First-principles data

formula; symmetry; system; functional; remark; result
Pb-doped GaSb (F-43m, 5.5×10²⁰ cm⁻³, 3.12% of Ga sites substituted); -; periodic array of neutral dopants, at the undoped r2SCAN+rVV10 lattice, no spin-orbit coupling; TASK on r²SCAN geometries; "not checked against measurements; its carriers are neither clearly free nor bound"; "Ec(L) − E_CBM in the undoped host 0.225 eV; doping-induced shift of the L valley relative to the conduction band edge -0.025 eV; energy separation of the Δ valley at 0.81 ΓX from the conduction band edge in the undoped material 0.684 eV; dopant-induced change in the offset from the band edge of the conduction valley at 0.81 of the Γ–X line -0.002 eV"
Al(N(CH₃)₂)2(Me-amd)* on Al–Co-terminated CoAl(110); -; Me-amd: N,N'-dimethylacetamidinate; detailed balance with unit sticking on optB88-vdW//rev-vdW-DF2; the same calculation in rev-vdW-DF2 missed its lab check on binding energies; "desorption rate constant at 200 °C, log10(k/s⁻¹) -1.4; desorption rate constant at 300 °C, log10(k/s⁻¹) 2.7"
WS2; -; recoiling W atom, 2H polytype, bonded to 6 S, 150-atom cell at 0 K, at r2SCAN+rVV10's lattice, kicked about 3° off [0001], 48° from pointing at a bonded neighbour, on a line that passes 0.2 Å from the S atom 4.7 Å ahead, one trajectory after a recoil of 15.7 eV; PBEsol on r²SCAN geometries; not checked against measurements; highest potential energy of any trajectory frame, referenced to the ideal crystal 12.98 eV
α-cristobalite SiO2(101) with 4.9 single silanols per nm²; -; reaction O-H* + Co(MeCp)2 → O-Co(MeCp)* + MeCpH (first ligand exchange), 1.63 nm² cell; RPBE//r²SCAN+rVV10; "r2SCAN+rVV10 missed its lab check on barriers; a spin crossing wasn't calculated; its electronic state is in doubt"; overall energy barrier including desorption (largest rise from any state to a later one) 1.48 eV
a-InGaO (In:Ga = 2:1); -; "O atom (bonded to 3 In; 1.80 Å from the defect) at interstitial H (charge +1; as a hydroxyl; nearest metals In at 2.5 Å, In at 2.5 Å, In at 2.8 Å, In at 3.0 Å and In at 3.1 Å)"; HSE06 on r²SCAN geometries; "such values missed their lab check; a learned potential made the glass; the sign means little, as η is near 1"; oxygen-17 quadrupolar coupling C_Q 2.94 MHz
a-InZnO (In:Zn = 1:2); -; "O atom (bonded to 2 In and 2 Zn; 3.09 Å from the defect) at an O vacancy (charge +2; the missing O was bonded to 4 Zn; nearest metals Zn at 2.0 Å, Zn at 2.1 Å, Zn at 2.3 Å, Zn at 2.5 Å and Zn at 3.5 Å)"; HSE06 on r²SCAN geometries; "such values missed their lab check; a learned potential made the glass; includes a lasting rearrangement of the glass"; oxygen-17 quadrupolar coupling C_Q -2.60 MHz
Si2N2O; Cmc21; N on O's site next to N on O's site, charge -1, spin 1/2, about Cs symmetry, nucleus: N with 2 Si at 1.62 Å, part of the defect, 4.02 Å from the atom with the most spin; DFT-HSE06; this charge is never the stable one; "smallest-magnitude principal value of the ¹⁴N hyperfine tensor 1.00 MHz; principal component of A(¹⁴N) with the second-largest magnitude 1.03 MHz; ¹⁴N hyperfine A-tensor eigenvalue with the largest absolute value 2.51 MHz; core polarisation term of the ¹⁴N isotropic HFCC -0.40 MHz"
m-ZrO₂; -; Sc–Sc defect pair (Sc_Zr–Sc_Zr), in its lowest form at each charge; DD-r²SCAN; "the pair may not be bound; not checked against measurements"; "lowest principal value of the defect elastic dipole, q = -2, Fermi energy at the valence-band maximum (expansion positive) -3.0 eV; intermediate principal component of the defect elastic dipole in charge state -2, Fermi energy at the valence-band maximum, positive for a defect that expands the host -2.0 eV; largest principal elastic dipole component, q = -2, Fermi level referenced to and set at the VBM (positive sign for lattice dilation) 6.8 eV"
reaction Ir(C2H4)2(Cp)* → Ir(C2H4)2* + (Cp)* on Ir(111) precovered with 7.4 O per nm²; -; 1.61 nm² cell; r²SCAN+rVV10//rev-vdW-DF2; "the same calculation in rev-vdW-DF2 missed its lab check on clean surfaces' barriers; the barrier may be far too high, as the path may not begin at the reactant's lowest pose; any barrier to entering the layer is left out; DFT didn't follow the whole path"; apparent activation energy relative to the gas-phase reactant -0.03 eV
vanadium-doped 2H-MoTe₂ (P63/mmc) at a doping level of 4.1×10²⁰ atoms/cm³ (3.12% Mo-site substitution); -; bulk layered crystal, periodic array of neutral dopants, at the undoped r2SCAN+rVV10 lattice, no spin-orbit coupling; r²SCAN on r²SCAN+rVV10 geometries; "not checked against measurements; the sampled k-points may miss some valleys"; valence band maximum relative to the Fermi level in the undoped crystal with the same hole density and a uniform neutralising background 0.120 eV
an intermediate of the gas-phase ligand exchange ReF6 + BCl3 → ReClF5 + BCl2F; -; doublet, with both the old and the new bonds; ωB97X-D3(BJ); -; "B-F internuclear distance for the bond formed in going from reactants to products 1.48 angstrom; Mayer bond order of the new B–F bond made by the reaction 0.75"
reactant-side complex (gas-phase ligand exchange, Zr(CH₃)₃Cl + Al(CH₃)₃ → Zr(CH₃)₄ + Al(CH₃)₂Cl); -; singlet; r²SCAN-D4//ωB97X-D3(BJ); not checked against measurements; ΔH(298 K) relative to separated reactants -72.9 kJ/mol
fluorinated β-Ga₂O₃(010), θ(F) = 11.6 nm⁻²; -; reaction Ga* + 3 F* + 3 Hdmae(g) → Ga vacancy + Ga(dmae)3(g) + 3 HF(g) (dmae = 2-dimethylaminoethoxide) at a top Ga atom (originally bonded to 3 F and 2 O), 1.37 nm² cell; rev-vdW-DF2//r²SCAN+rVV10; "r2SCAN+rVV10 missed its lab check on which materials etch; the surface is metastable, as it has a lower form"; total reaction energy per atom removed 3.37 eV
freestanding (010)-oriented Hf₀.₅Zr₀.₅O₂ thin film 6 cation layers thick, cut from the ferroelectric orthorhombic Pca2_1 phase; -; polar axis c, Hf and Zr in alternate planes, 2×1 cell, bare, doped with 1 Si for Hf per 53 Å² cell, dopants in the outermost cation layer; one-shot HSE06 on r²SCAN+rVV10 orbitals and geometries; not checked against measurements; energy of solution of silicon from α-cristobalite, releasing monoclinic HfO₂ -0.208 eV per Si
Al(CH₃)₂Cl on Al/Sc-terminated Al₃Sc(111) with 16.4 preadsorbed Al atoms/nm²; -; 1.16 nm² cell; rev-vdW-DF2; "the surface itself rearranges; an adsorbed state may be short-lived"; "minimum Al(ads)-Al(surf) bond distance 2.67 angstrom; minimum adsorbate–surface Cl–Al distance 2.28 angstrom; adsorbate Al–C bond length 1.97 angstrom; adsorbate Al–Cl bond length 2.43 angstrom"
aqueous Si-O scission with F⁻ as the etching species (Si(OH)₂F-OSi(OH)₃ cluster for SiO₂); -; 4 further explicit waters, etchant at 1 mol/L, associative path; r²SCAN-D4/SMD//B3LYP-D4; "this method missed its lab check; the change with temperature is unreliable"; lg(k/s⁻¹) per bond from Eyring theory at 80 °C and c(etchant) = 1 mol/L 4.1
Si–H bond of SiH(GeH₃)₂–H, a SiGe cluster model, cleaved by HF with H₃O⁺ in water; -; 3 further explicit waters, etchant at 1 mol/L, its parts already together, direct path with no adduct; r²SCAN-D4/SMD//B3LYP-D4; this method missed its lab check; "ΔG‡(25 °C, largest rise from reactants or any earlier minimum) 89.7 kJ/mol; decadic logarithm of the Eyring–Polanyi rate per bond in s⁻¹ at 25 °C with the pre-formed etchant complex at 1 mol dm⁻³ -2.9"
reaction of the SiGe oxide model cluster Ge(OH)F₂-OSiH₃ with HF and H₃O⁺ in water that breaks the Ge–O bond; -; 3 further explicit waters, etchant at 1 mol/L, its parts already together, associative path; LC-ωPBE-D3(BJ)/SMD//B3LYP-D4; this method missed its lab check; "ΔG‡(25 °C, largest rise from reactants or any earlier minimum) 41.8 kJ/mol; decadic logarithm of the Eyring–Polanyi rate per bond in s⁻¹ at 25 °C with the pre-formed etchant complex at 1 mol dm⁻³ 5.5"
wurtzite ZnO(10-10) fluorinated to 11.9 F/nm²; -; "surface O atom (bonded to 4 Zn; 1.6 Å below the adsorbate-free surface's top heavy atom) beside intact adsorbed iPrOH, coverage 0.75 per nm²"; r²SCAN+rVV10; "the surface is metastable, as it has a lower form; a bond of the surface opens"; "smallest bond length d(O–Zn) 1.87 angstrom; length of the longest oxygen–zinc bond 2.24 angstrom"
Cu at the coincidence interface of Ir(111) with two sheets of graphene; -; one solute atom per 0.83 nm², matched at 13:16 surface cells, rotated by 13.9°, graphene strained by -0.5% and -0.5%; r²SCAN+rVV10; "the same calculation in r2SCAN missed its lab check; an idealized interface, with no sites tried inside the graphene"; "solute-induced change in the work of separation per solute atom in the Rice-Wang model, solute on the Ir side after fracture (negative = embrittling) -0.01 eV; W_sep(segregated) − W_sep(clean), solute on the Ir free surface 0.00 J/m2"
monoclinic HfO₂; P2₁/c, #14; Zr–La defect pair (Zr_Hf–La_Hf), net spin 3 μB at charge +2 and 2 μB at charge +1; HISS; such values missed their lab check; "ħΩ (charge +2, +2/+1 configuration coordinate) 26 meV; Franck–Condon relaxation energy in charge state +1 after a vertical transition from charge state +2 1.48 eV; HR factor, q = +1, starting at the q = +2 geometry 46; ħΩ (charge +1, +2/+1 configuration coordinate) 28 meV; PL FWHM (0 K, electron capture, initial charge +2) 0.55 eV"
AlSb; -; Fe interstitial, neutral, 2 unpaired electrons; PBEsol (partly with r²SCAN force constants) + T-matrix and Boltzmann transport; "the same calculation in r2SCAN missed its lab check; leaves out scattering by the defect's spin or reorientation"; "number density of defects degrading the 300 K lattice thermal conductivity by 10% 1.2e+19 cm⁻³; number density of defects degrading the 300 K lattice thermal conductivity by 50% 1.8e+20 cm⁻³"
2H⁺/2e⁻ reduction of [As(C₂O₄)(OH)₄]⁻ to [As(C₂O₄)(OH)₂]⁻ and 2 H₂O in water; -; ligand, in any protonation state: oxalate; ωB97M-V/SMD//B3LYP-D4 with no outer waters; "this method missed its lab check; the method's mean absolute error on like measurements is 0.49 V"; standard electrode potential vs SHE 0.54 V
GaP; -; Ga-site Ru, charge -1, spin 1, about C3v symmetry, nucleus: P with 1 Ru at 2.30 Å and 3 Ga at 2.33 to 2.37 Å, 2.3 Å from the atom with the most spin, mean of 3 alike; r²SCAN on HSE06 geometries; the ground state is unsure; net unpaired spin inside the atomic Voronoi polyhedron 0.126 electrons